DFT results

compound & space group & case & method & remark & result \\
\hline
monoclinic WCo4Rh4 & Cm, #8 & (100) plane strained biaxially by +1% & HSE06 hybrid DFT & - & net spin moment 1.02 Bohr magnetons per atom \\
Mg2PbHg4Se7 & R3m & at 1 GPa & HSE06 hybrid DFT & - & V/N 29.3 Å3/atom \\
rhombohedral K4BeAsP & R3m, #160 & - & GGA-PBEsol & doubtful & reciprocal of the direction-averaged inverse hole effective mass 2.429 m₀ \\
Sr3V2O8 & R-3m & - & DFT-LDA & - & CBM effective mass 1.81 m₀ \\